Within r²SCAN ΔSCF, an O atom (neighbours Ga at 1.85 Å (which has 5 O), In at 2.09 Å (6 O), In at 2.11 Å (5 O); 2.78 Å from the defect) at an O vacancy holding two H (charge 0; as two H on metals; the missing O was bonded to 2 In and 2 Zn; nearest metals Zn at 1.8 Å, Zn at 2.0 Å, In at 2.2 Å, Ga at 3.4 Å and Ga at 3.5 Å) in amorphous InGaZnO4 (cooled at 270 K/ps) (remark: not checked against measurements; a learned potential made the glass; includes a lasting rearrangement of the glass) is found to have an O 1s core-level binding energy shift relative to the O average in the defect-free film of -0.76 eV.